According to PET-MAD-S 1.6 (machine-learned potential), Rb₂IBrF₂ (space group Cmcm, No. 63) has a polycrystalline shear modulus in the Voigt-Reuss-Hill approximation of 8.44 GPa, a Young's modulus (Voigt–Reuss–Hill average) of 22.40 GPa, an ω_max(Γ) of the simulation cell of 282.1 cm-1, an alloy formation enthalpy from the I4/mmm parent compounds RbBrF and RbIF of -15.45 meV/atom, a νH of 0.327 and a longitudinal wave velocity of the polycrystalline aggregate of 2.845 km/s.
At the DFT (PBEsol) level, Ag₂CuAsS₄ (space group I4̄2m, No. 121) shows a polycrystalline shear modulus in the Voigt-Reuss-Hill approximation of 21.23 GPa, a Young's modulus (Voigt–Reuss–Hill average) of 57.95 GPa, a C11 of 83.90 GPa, a C12 of 58.62 GPa, a C13 of 65.70 GPa and a C33 of 103.0 GPa.
According to SevenNet-0 (machine-learned potential), YNi₂Ga (space group P6₃/mmc, No. 194) has a polycrystalline shear modulus in the Voigt-Reuss-Hill approximation of 31.12 GPa, a Young's modulus (Voigt–Reuss–Hill average) of 83.59 GPa, a C11 of 150.9 GPa, a C12 of 88.13 GPa, a C13 of 59.18 GPa and a C33 of 107.6 GPa.
According to GFN1-xTB (tight binding), In₂AlP₂As (space group P3m1, No. 156) has a polycrystalline shear modulus in the Voigt-Reuss-Hill approximation of 21.59 GPa, a Young's modulus (Voigt–Reuss–Hill average) of 58.24 GPa, a C11 of 101.5 GPa, a C12 of 53.07 GPa, a C13 of 44.36 GPa and a C33 of 92.28 GPa.
At the MACE-MPA-0 (machine-learned potential) level, Hf2PtPd (space group Cmmm) shows a polycrystalline shear modulus in the Voigt-Reuss-Hill approximation of 34.18 GPa, a Young's modulus (Voigt–Reuss–Hill average) of 95.48 GPa, a νH of 0.397, a longitudinal wave velocity of the polycrystalline aggregate of 3.668 km/s, a S-wave velocity of the polycrystalline material of 1.517 km/s and an elastic Debye temperature θD of 193.6 K.
According to PET-MAD-S 1.6 (machine-learned potential), Pb₂SrS₃ (space group Immm, No. 71) has a polycrystalline shear modulus in the Voigt-Reuss-Hill approximation of 30.27 GPa, a Young's modulus (Voigt–Reuss–Hill average) of 76.43 GPa, a νH of 0.262, a longitudinal wave velocity of the polycrystalline aggregate of 3.922 km/s, a S-wave velocity of the polycrystalline material of 2.226 km/s and an elastic Debye temperature θD of 245.3 K.
At the PET-MAD-S 1.6 (machine-learned potential) level, ZrTi₃Si₄ (space group Cm, No. 8) shows a polycrystalline shear modulus in the Voigt-Reuss-Hill approximation of 87.54 GPa, a Young's modulus (Voigt–Reuss–Hill average) of 216.9 GPa, an ω_max(Γ) of the simulation cell of 460.4 cm-1, an alloy formation enthalpy from the Cmcm parent compounds ZrSi and TiSi of 34.53 meV/atom, a νH of 0.239 and a longitudinal wave velocity of the polycrystalline aggregate of 7.433 km/s.
At the MACE-MPA-0 (machine-learned potential) level, TiCu₃ (space group Fm3̄m, No. 225) shows a polycrystalline shear modulus in the Voigt-Reuss-Hill approximation of 35.00 GPa, a Young's modulus (Voigt–Reuss–Hill average) of 97.06 GPa, a C11 of 148.8 GPa, a C12 of 139.7 GPa, a C44 of 95.96 GPa and a νH of 0.387.
According to PET-OMat-S (machine-learned potential), Zn₄TeSe₃ (space group Pm3̄m, No. 221) has a polycrystalline shear modulus in the Voigt-Reuss-Hill approximation of 28.05 GPa, a Young's modulus (Voigt–Reuss–Hill average) of 71.37 GPa, a C11 of 97.26 GPa, a C12 of 29.69 GPa, a C44 of 24.76 GPa and a νH of 0.272.
At the optPBE-vdW level, AgIn₃As₂S₂ (space group P4̄m2, No. 115) shows a polycrystalline shear modulus in the Voigt-Reuss-Hill approximation of 17.50 GPa, a Young's modulus (Voigt–Reuss–Hill average) of 46.87 GPa, a C11 of 81.41 GPa, a C12 of 26.49 GPa, a C13 of 40.34 GPa and a C33 of 59.86 GPa.
At the MACE-MPA-0 (machine-learned potential) level, Cs₂SiCl₆ (space group Fm3̄m, No. 225) shows a polycrystalline shear modulus in the Voigt-Reuss-Hill approximation of 4.86 GPa, a Young's modulus (Voigt–Reuss–Hill average) of 12.11 GPa, a C11 of 13.81 GPa, a C12 of 5.03 GPa, a C44 of 5.20 GPa and a νH of 0.246.
According to PET-OMat-S (machine-learned potential), In4AlP5 (space group I-4m2) has a polycrystalline shear modulus in the Voigt-Reuss-Hill approximation of 33.99 GPa, a Young's modulus (Voigt–Reuss–Hill average) of 86.33 GPa, a C11 of 114.6 GPa, a C12 of 25.59 GPa, a C13 of 47.68 GPa and a C33 of 91.97 GPa.
At the PET-OMat-S (machine-learned potential) level, Zn₆S₅Te (space group Cm, No. 8) shows a polycrystalline shear modulus in the Voigt-Reuss-Hill approximation of 29.57 GPa, a Young's modulus (Voigt–Reuss–Hill average) of 76.54 GPa, a νH of 0.294, a longitudinal wave velocity of the polycrystalline aggregate of 4.829 km/s, a S-wave velocity of the polycrystalline material of 2.608 km/s and an elastic Debye temperature θD of 311.0 K.
According to PET-OMAD-S (machine-learned potential), ZrMoN2 (space group P-6m2) has a polycrystalline shear modulus in the Voigt-Reuss-Hill approximation of 119.5 GPa, a Young's modulus (Voigt–Reuss–Hill average) of 313.3 GPa, a C11 of 421.2 GPa, a C12 of 195.1 GPa, a C13 of 207.4 GPa and a C33 of 429.4 GPa.
At the PET-MAD-S 1.6 (machine-learned potential) level, BaCaF₂Br₂ (space group P4mm, No. 99) shows a polycrystalline shear modulus in the Voigt-Reuss-Hill approximation of 19.48 GPa, a Young's modulus (Voigt–Reuss–Hill average) of 49.92 GPa, a C11 of 74.60 GPa, a C12 of 26.38 GPa, a C13 of 30.10 GPa and a C33 of 38.51 GPa.
At the SevenNet-l3i5 (machine-learned potential) level, Ru₂RhPt (space group P2/m, No. 10) shows a polycrystalline shear modulus in the Voigt-Reuss-Hill approximation of 81.27 GPa, a Young's modulus (Voigt–Reuss–Hill average) of 221.8 GPa, a νH of 0.364, a longitudinal wave velocity of the polycrystalline aggregate of 5.144 km/s, a S-wave velocity of the polycrystalline material of 2.377 km/s and an elastic Debye temperature θD of 327.4 K.
At the WC level, NaAu₃ZrSe₄ (space group P4̄3m, No. 215) shows a polycrystalline shear modulus in the Voigt-Reuss-Hill approximation of 9.83 GPa, a Young's modulus (Voigt–Reuss–Hill average) of 27.41 GPa, a C11 of 64.59 GPa, a C12 of 32.55 GPa, a C44 of 7.01 GPa and a νH of 0.394.
At the PET-MAD-S 1.6 (machine-learned potential) level, Sr2TeH2 (space group I4/mmm) shows a polycrystalline shear modulus in the Voigt-Reuss-Hill approximation of 26.44 GPa, a Young's modulus (Voigt–Reuss–Hill average) of 64.13 GPa, a C11 of 98.56 GPa, a C12 of 7.49 GPa, a C13 of 17.87 GPa and a C33 of 57.63 GPa.
According to PET-OMat-S (machine-learned potential), MgNiCuSn (space group F4̄3m, No. 216) has a polycrystalline shear modulus in the Voigt-Reuss-Hill approximation of 33.15 GPa, a Young's modulus (Voigt–Reuss–Hill average) of 89.35 GPa, a C11 of 112.5 GPa, a C12 of 90.14 GPa, a C44 of 65.94 GPa and a νH of 0.347.
At the MACE-MPA-0 (machine-learned potential) level, NbNi₂ (space group I4/mmm, No. 139) shows a polycrystalline shear modulus in the Voigt-Reuss-Hill approximation of 73.87 GPa, a Young's modulus (Voigt–Reuss–Hill average) of 195.8 GPa, a C11 of 216.6 GPa, a C12 of 184.8 GPa, a C13 of 125.0 GPa and a C33 of 397.3 GPa.
According to SevenNet-l3i5 (machine-learned potential), Cs₅AuO₂Te (space group P4/mmm, No. 123) has a polycrystalline shear modulus in the Voigt-Reuss-Hill approximation of 5.70 GPa, a Young's modulus (Voigt–Reuss–Hill average) of 15.31 GPa, a C11 of 27.24 GPa, a C12 of 7.70 GPa, a C13 of 10.70 GPa and a C33 of 34.16 GPa.
According to PET-OMat-S+D3(BJ) (machine-learned potential), Rb₅CuSb₂ (space group R3̄m, No. 166) has a polycrystalline shear modulus in the Voigt-Reuss-Hill approximation of 6.74 GPa, a Young's modulus (Voigt–Reuss–Hill average) of 17.62 GPa, a C11 of 30.04 GPa, a C12 of 12.95 GPa, a C13 of 3.55 GPa and a C33 of 37.25 GPa.
According to hybrid DFT (HSE06), CaRhPtO6 (space group P312) has a polycrystalline shear modulus in the Voigt-Reuss-Hill approximation of 47.71 GPa, a Young's modulus (Voigt–Reuss–Hill average) of 125.1 GPa, a C11 of 235.8 GPa, a C12 of 120.7 GPa, a C13 of 70.58 GPa and a C33 of 108.1 GPa.
According to PET-OMat-S (machine-learned potential), MoCo₂ (space group Immm, No. 71) has a polycrystalline shear modulus in the Voigt-Reuss-Hill approximation of 98.34 GPa, a Young's modulus (Voigt–Reuss–Hill average) of 256.7 GPa, a νH of 0.305, a longitudinal wave velocity of the polycrystalline aggregate of 5.995 km/s, a S-wave velocity of the polycrystalline material of 3.174 km/s and an elastic Debye temperature θD of 459.8 K.